DFT results

amorphous InGaZnO4 (a-InGaZnO4), In atom (bonded to 5 O and 1 H; to 5 O without the defect; 1.97 Å from the defect) at interstitial H (charge -1; as H on metal; nearest metals In at 1.9 Å, In at 2.0 Å, Zn at 3.3 Å, Zn at 3.3 Å and Ga at 3.3 Å) | r²SCAN (remark: such values missed their lab check, which had only other elements; a learned potential made the glass; usually not the lowest form at this charge) | C_Q(¹¹⁵In): 195 MHz | asymmetry η_Q of the quadrupole coupling tensor: 0.22